Calculated properties

β-silicon nitride, complex of O in an interstitial position and O in an interstitial position by HSE06 (remark: O_i–O_i(-4) may not be converged; O_i–O_i can rearrange into a lower defect) => transition level (4-/2-) above E_v 3.99 eV, transition level (4-/2-) below E_c 1.78 eV